## Cd$_4$SnTe$_5$ (space group I4/mmm)
HISS results
computed band gap: 0.00 eV

## KHBr2 (space group R-3m)
DFT-PBEsol results
remark: without LO-TO splitting
highest zone-center phonon frequency: 975 cm⁻¹